Pd–Cs pair (neutral atoms, isolated), lowest electronic state found, head-on collision, vs. center-of-mass energy by scalar-relativistic PBE0 (remark: not checked against measurements) => distance of closest approach (at 1000 eV) 0.725 Å, distance of closest approach (at 3000 eV) 0.524 Å
orthorhombic YCoSi2 [Cmcm], relaxed using the r2SCAN functional, c the shortest axis and b the longest by r2SCAN + Boltzmann transport with a constant mean free path (remark: not checked against measurements) => transverse orbital magnetoresistance Δρ/ρ (averaged over three axes, with field times mean free path at 100 T nm) 1.2 %, transverse orbital magnetoresistance Δρ/ρ (averaged over three axes, with field times mean free path at 1000 T nm) 36 %, longitudinal orbital magnetoresistance Δρ/ρ (averaged over three axes, with field times mean free path at 100 T nm) 0.61 %, longitudinal orbital magnetoresistance Δρ/ρ (averaged over three axes, with field times mean free path at 1000 T nm) 15 %
polar orthorhombic (Pca21) Hf0.5Zr0.5O2 with Co on 3.12% of the cation sites and compensating vacancies on 1.56% of the O sites, stress-free, one quasi-random Zr16Hf15CoO63 cell by GGA-PBEsol (remark: not checked against measurements) => computed band gap (counting any defect levels) 0.77 eV
InGaZnO4 (amorphous, quench rate = 3 K/ps), Zn atom (bonded to 4 O; 3.81 Å from the defect) at an O vacancy (charge 0; the missing O was bonded to 1 In, 1 Ga and 2 Zn; nearest metals Zn at 1.4 Å, Zn at 1.7 Å, In at 2.3 Å, Ga at 2.7 Å and Ga at 3.1 Å) by r²SCAN (remark: not checked against measurements; a learned potential made the glass; includes a lasting rearrangement of the glass; with the core hole its sign may differ) => initial-state Zn 1s binding-energy shift (relative to its element's mean in the defect-free film) 0.06 eV, initial-state Zn 1s binding-energy shift (relative to the same atom without the defect) 0.00 eV
wurtzite Al0.67Sc0.33N with 2.08% Mg on the cation sublattice and 2.08% O on the anion sublattice, σ = 0, single SQS configuration, Al31Sc16MgN47O by HSE => static permittivity perpendicular to c (at fixed strain) 9.19, static permittivity along c (at fixed strain) 12.92
am-Al2O3 with 7.2 F per nm² of surface, ligand transfer F* + SnCl4 → Cl* + SnFCl3, which hands Cl to a top Al atom (originally bonded to 2 O and 2 F), surface unit cell of 1.11 nm² by r2SCAN+rVV10 (remark: one patch of a glass that a learned potential made; the surface is metastable, as it has a lower form) => length of the new Cl-Al bond in the product 2.08 Å
180° polarization domain wall with (100) as its wall plane in ferroelectric tetragonal PbTi0.667Zr0.333O3, one randomly generated configuration with 180 sites by LDA on r2SCAN+rVV10 geometries (remark: not checked against measurements; the walls aren't all flat; the path didn't fully converge; may not be converged with the cell's length) => mean barrier for the wall to move one step, held flat 57 mJ/m²
the gas-phase dissociative electron attachment e⁻ + AuCl3 → AuCl2⁻ + Cl by CCSD(T)//ωB97X-D3(BJ) (remark: not checked against measurements) => thermochemical threshold energy at 0 K -3.26 eV
aqueous oxidation of the Si-P bond of SiH2(OH)-PH2 (a cluster model of phosphorus-doped silicon) by HO2⁻, with 3 extra water molecules treated explicitly, 1 mol L⁻¹ etchant, oxidation via a multistep mechanism by PBE0-D3(BJ)/SMD//B3LYP-D4 (remark: this method missed its lab check) => Gibbs energy barrier at 25 °C (largest rise from the reactants or any minimum reached first) 41.8 kJ/mol, log10 of the Eyring rate per bond in s⁻¹ (25 °C, 1 mol/L of etchant) 5.5
metal-ferroelectric-metal stack of (001)-oriented P4mm PbTiO3 and Pt(001) electrodes at zero bias, 17 cation planes thick, ending in TiO2, fcc Pt strained to fit the film, abrupt single-domain model, with Nb in place of all the outermost cations at its top interface by r2SCAN+rVV10 (remark: not checked against measurements) => difference between the polarities in the two interfaces' mean electron barrier (polarized up minus down) 0.36 eV, energy difference between the polarities (polarized up minus down) -0.67 J/m², voltage on the top electrode that makes both polarities equally stable (to first order) 0.36 V
cluster of 6 Pt atoms on the bare monoclinic HfO2(-111) surface, most stable horizontal arrangement by r2SCAN+rVV10 (remark: the flat form isn't level) => shortest Pt-Pt distance within the cluster 2.48 Å, shortest distance to a surface O atom 2.04 Å, net Bader charge on the cluster -0.29 e, net Hirshfeld spin moment on the cluster 1.7 μB, adhesion energy against the free cluster frozen in this shape (positive if bound) 7.58 eV
cubic diamond (C), Mg at a substitutional site, charge -1, spin 1/2, about C3v symmetry, nucleus: C with 3 C at 1.48 to 1.49 Å and 1 Mg at 1.88 Å, with the most spin by HSE => principal ¹³C hyperfine value (smallest in size) 15.2 MHz, principal ¹³C hyperfine value (middle in size) 15.2 MHz, principal ¹³C hyperfine value (largest in size) 208 MHz, core-polarization part of the isotropic ¹³C hyperfine coupling -76.5 MHz
an adlayer of Al(CH3) on Mo(321), 1.11 nm² cell by optB88-vdW//rev-vdW-DF2 (remark: not checked against measurements; a forced packing, past saturation) => mean formation energy per adsorbate (13.5 per nm², against Al(s), CH4(g) and H2(g)) -0.11 eV
amorphous Ta2O5 with 4.7 OH/nm², reaction Ru(tmm)(CO)3 → Ru(tmm)(CO)2* + CO (Ru(tmm)(CO)3 = tricarbonyl(trimethylenemethane)ruthenium) at a full inhibitor layer of butanethiol (bound by BuSH + OH* → C4H9S* + H2O; 3.1 per nm²), less one molecule per cell,, at a gas pressure of 10 Pa, in a 1.27 nm² simulation cell by transition-state theory on rev-vdW-DF2//r2SCAN+rVV10 (remark: not checked against measurements; an unconfirmed saddle; one patch of a glass that a learned potential made; the slab has a lower form; with estimated vibrations) => log10 of the net rate per site in s⁻¹, ignoring competing reactions (150 °C) -16.7, log10 of the net rate per site in s⁻¹, ignoring competing reactions (250 °C) -13.7, log10 of the net rate per site in s⁻¹, ignoring competing reactions (350 °C) -11.6
the gas-phase silylation SiH2Cl2 + SiHCl3 → SiHCl2SiCl3 + H2 by PW6B95-D3(BJ)//ωB97X-D3(BJ) (remark: not checked against measurements) => reaction enthalpy at 298 K 11.9 kJ/mol
atomic N on the Si-terminated MnP-type RhSi(011) surface, axes b < a < c, 1.3 N atoms/nm², most stable site by BEEF-vdW on rescaled rev-vdW-DF2 geometries (remark: the same calculation in rev-vdW-DF2 missed its lab check on pure metals) => adsorption energy (N taken from gaseous NH3 minus 3/2 H2, negative if exothermic) 1.61 eV
Si-terminated C54-TiSi2(111) slab with one Mo-for-Si substitution in its top atomic layer, c > b > a cell setting by RPBE on rescaled rev-vdW-DF2 geometries (remark: the same calculation in rev-vdW-DF2 missed its lab check on pure metals; the clean surface is partly reconstructed) => substitution energy (Mo taken from solid Mo, Si returned to solid Si) 1.70 eV, segregation energy (from the like site 4.4 Å deep, negative if this site is favored) 0.13 eV
alpha-quartz SiO2 [P3_221], F dopant on an O site paired with an As dopant on a Si site, charge +1, spin 1/2, about C1 symmetry, nucleus: O with 1 Si at 1.66 Å and 1 As at 1.72 Å, 1.72 Å from the atom with the most spin by PBEsol on HSE06 geometries (remark: this charge is never the stable one) => isotropic ¹⁷O hyperfine coupling a -21.6 MHz, axial ¹⁷O hyperfine coupling b (A∥ = a + 2b) -24.3 MHz, quadrupole coupling eQVzz/h of ¹⁷O -7.05 MHz, net spin on the atom (in its Voronoi cell) 0.137 electrons
gas-phase ion-pair formation e⁻ + Si(GeH3)(OMe)3 → Si(GeH3)(OMe)2⁺ + OCH3⁻ + e⁻ by B2GP-PLYP-D3(BJ)//ωB97X-D3(BJ) (remark: not checked against measurements) => thermochemical threshold energy at 0 K 9.43 eV
an O vacancy in amorphous Ga-Zn oxide (Ga:Zn = 5:1), mean over sites by HSE06 (relaxed in HSE06) + transition-state theory with r2SCAN prefactors (remark: a learned potential made the glass; not checked against measurements) => log10 of the lowest-barrier hop's rate per second (charge +2, the vacancy moves, at 100 °C) 3.0, log10 of the lowest-barrier hop's rate per second (charge +2, the vacancy moves, at 250 °C) 5.9, log10 of the lowest-barrier hop's rate per second (charge +2, the vacancy moves, at 400 °C) 7.5
interstitial of S within the atomic layer of unsupported monolayer 2H-MoSSe (Janus) by r2SCAN+rVV10 => most stable charge with Fermi level in mid gap 0.00 e
gaseous SnClBr⁻, doublet, anion of: bromochlorotin by ωB97X-D3(BJ) => Hirshfeld charge on the Sn atom -0.16 e, Hirshfeld charge on the Cl atom -0.42 e, Hirshfeld charge on the Br atom -0.42 e, Hirshfeld spin population on the Sn atom 0.88, Hirshfeld spin population on the Cl atom 0.06, Hirshfeld spin population on the Br atom 0.06
180° domain wall lying on (11-20) in R3c LiTaO3, Y-wall, -1% biaxial strain in the plane normal to the polar axis by r2SCAN+rVV10 => mean bond length of Li (inside a domain) 2.122 Å, mean bond length of Ta (inside a domain) 1.987 Å, mean bond length of Li (at the wall) 2.136 Å, mean bond length of Ta (at the wall) 1.980 Å, mean bond length of Li (at the moving wall's transition state) 2.102 Å, mean bond length of Ta (at the moving wall's transition state) 1.980 Å
Ag_2 cluster on the clean TaC(100) surface, adsorbed without reacting with the surface by RPBE (remark: the same calculation in r2SCAN+rVV10 missed its lab check) => energy of the heaped or upright form less the flat-lying form 0.20 eV
interface-adjacent H interstitial at the coherent Al0.25Ga0.75N/GaN(0001) heterointerface, 5.3 Å from interface 1 on the GaN side, Ga-polar GaN(0001)/Al0.25Ga0.75N, bound to 1 N in the +1 charge state and 3 Ga in the -1 state by HSE (remark: one site in one model; shallow levels aren't counted) => stable charge with the Fermi level at the VBM of GaN 1 e, stable charge with the Fermi level at the CBM of GaN -1 e
Ge(001)-(2×1):H, neutral As atom on Ge's site, surface cell area 1.28 nm² by RPBE//r2SCAN+rVV10 (remark: r2SCAN+rVV10 missed its lab check) => segregation energy from the ninth atomic layer to the sixth atomic layer (negative if favourable) -0.01 eV, segregation energy from the ninth atomic layer to the top atomic layer, with that site's H gone to the gas as ½ H2 (negative if favourable) -0.97 eV
gas-phase dissociation Mg(NH2)(NEtMe)⁻ → Mg(NEtMe) + NH2⁻ by ωB97M-V//ωB97X-D3(BJ) (remark: not checked against measurements) => dissociation energy at 0 K 3.14 eV
a-In-Zn-O (In:Zn = 2:1) containing an H_i defect, Fermi energy at EC, chemical potential set by ½H2 by HSE06 (relaxed in HSE06) (remark: a learned potential made the glass; not checked against measurements; some of its traps are shallow in r2SCAN, and may ionise in a larger cell) => standard deviation over sites of the formation energy (charge -1) 0.56 eV, standard deviation over sites of the formation energy (charge -1, counting only the hydride at -1) 0.39 eV
polar orthorhombic (Pca21) HfO2 with Ti on 12.5% of the cation sites, Hf28Ti4O64 SQS (one configuration), (111) film, in-plane strain +2% biaxial, single domain, long axis labelled 1, polarization axis labelled 3 with its sense taken from the fluorite parent by GGA-PBEsol (remark: not checked against measurements) => piezoelectric constant e33 -3.66 C/m², piezoelectric constant e31 -6.89 C/m², piezoelectric constant e32 -4.14 C/m², piezoelectric constant e15 -1.19 C/m², piezoelectric constant e24 0.58 C/m²
EtSH adsorbed on bare cubic TaN(100), distorted, non-dissociative adsorption, θ = 0.65 nm⁻² by RPA@PBEsol//r2SCAN+rVV10 (remark: not checked against measurements; the program warned about an electronic state; the thin slab distorts; the surface is metastable, as it has a lower form) => adsorption energy (negative if bound) -0.97 eV
one H sitting in an O vacancy of amorphous Ga-Zn oxide having Ga:Zn = 1:2, mean over sites, EF = Ec, versus ½O2 and ½H2 by HSE (remark: a learned potential made the glass; not checked against measurements; some of its traps are shallow in r2SCAN, and may ionise in a larger cell) => formation energy (charge -1) 4.26 eV
the gas-phase dissociative ionization e⁻ + PH(NHMe)2 → PH(NHMe)⁺ + NHMe + 2 e⁻ by ωB97M-V//ωB97X-D3(BJ) (remark: not checked against measurements) => thermochemical threshold energy at 0 K 10.06 eV